DFT results

We ran r²SCAN on r²SCAN+rVV10 geometries on one H2 molecule in SnO2 in the amorphous state (lowest-energy site in one cell, centered 1.91 Å from the nearest atom of the pristine glass, shortest contact H–O 1.84 Å) (remark: not checked against measurements; a learned potential made the glass; for the intact gas, which may also react with the glass) and found that its ΔE_sol (free gas → dissolved state, negative if exothermic) is 0.60 eV. We ran PBEsol on rescaled RPBE geometries on interstitial Br in Co (Fm-3m) (ferromagnetic, most stable site, Br taken from Br2 gas) (remark: not checked against measurements; the small cell strains the interstitial, raising its energy) and found that its solution energy E_sol excluding zero-point energy is 5.72 eV and its solution energy including RPBE zero-point energy is 5.75 eV. We ran optB86b-vdW on r²SCAN geometries on Y on Al's site in Mo3Al (Pm-3n) (remark: not checked against measurements) and found that its defect formation energy of dissolved Y, chemical potentials fixed by bulk Y and bulk Al is 3.50 eV. We ran RPBE on rescaled r²SCAN geometries on Cl trapped at a vacancy of Si in Si2 Ti1 (Cmcm) (energetically preferred Si site, Cl adjacent to 4 Ti and 8 Si, includes forming the vacancy, chlorine uptake from HCl giving off H2, removed atom going to pure silicon) (remark: not checked against measurements) and found that its solution energy E_sol excluding zero-point energy is 3.40 eV and its solution energy including r2SCAN zero-point energy is 3.39 eV. When a Ru_Ni center in Ni3 Si1 (Pm-3m) is calculated with RPBE on r²SCAN geometries (remark: not checked against measurements), the defect formation energy of dissolved Ru, chemical potentials fixed by bulk Ru and bulk Ni is 0.78 eV. We ran optB86b-vdW on r²SCAN geometries on Si on Al's site in Ru2Al3 (I4/mmm) (the lowest of the inequivalent sites, rich limits set by the pure elements or spontaneous vacancies, ignoring other compounds) (remark: not checked against measurements) and found that its Si impurity formation energy in the Ru-rich limit, referenced to bulk Si is -1.32 eV and its Si impurity formation energy in the Al-rich limit, referenced to bulk Si is -0.20 eV. We ran PBEsol on r²SCAN geometries on K on Nb's site in NbN (P-6m2) (rich limits set by the pure elements or spontaneous vacancies, ignoring other compounds) (remark: not checked against measurements; a structure wasn't relaxed in its final electronic state) and found that its K impurity formation energy in the Nb-rich limit, referenced to bulk K is 6.58 eV and its K impurity formation energy in the N-rich limit, referenced to bulk K is 3.92 eV. We ran r2SCAN meta-GGA on a Cr_Al center in Al3 Ni2 (P-3m1) (lowest-energy inequivalent site) (remark: not checked against measurements) and found that its defect formation energy of dissolved Cr, chemical potentials fixed by bulk Cr and bulk Al is 1.88 eV.